Calculated properties

According to GGA-PBEsol, Mn2Ni3Ge (#194) has a transverse speed of sound in a polycrystal of 3.068 km/s and an elastic Debye temperature of 444.7 K. According to GGA-PBEsol, ordered MgSb0.5As1.5 (#36) has a transverse speed of sound in a polycrystal of 1.998 km/s and an elastic Debye temperature of 221.4 K. At the r²SCAN level, CrPt2Cd (#123) shows a transverse speed of sound in a polycrystal of 2.135 km/s and an elastic Debye temperature of 284.6 K. At the r²SCAN level, CrB-type YGe (#63) shows a transverse speed of sound in a polycrystal of 3.139 km/s and an elastic Debye temperature of 365.1 K. At the r²SCAN level, Fe3PtNi12 (#123) shows a transverse speed of sound in a polycrystal of 3.160 km/s and an elastic Debye temperature of 470.9 K. At the GGA-PBEsol level, Ta2RhPt (Cmmm) shows a transverse speed of sound in a polycrystal of 2.548 km/s and an elastic Debye temperature of 339.1 K. At the PET-OMat-S (machine-learned potential) level, Ba2Ir3Pt (#12) shows a transverse speed of sound in a polycrystal of 1.769 km/s and an elastic Debye temperature of 213.6 K. According to GGA-PBEsol, Cr5Ru3 (#65) has a transverse speed of sound in a polycrystal of 3.196 km/s and an elastic Debye temperature of 463.1 K. According to SevenNet-l3i5 (machine-learned potential), Co2AgCu (I-4m2) has a transverse speed of sound in a polycrystal of 2.302 km/s and an elastic Debye temperature of 327.5 K. At the GGA-PBEsol level, CSi4 (#44) shows a transverse speed of sound in a polycrystal of 5.196 km/s and an elastic Debye temperature of 688.8 K. At the SevenNet-0 (machine-learned potential) level, AgZn2GaO4 (#40) shows a transverse speed of sound in a polycrystal of 2.197 km/s and an elastic Debye temperature of 312.1 K. At the GGA-PBEsol level, MnIr2Al4 (#166) shows a transverse speed of sound in a polycrystal of 2.977 km/s and an elastic Debye temperature of 404.4 K.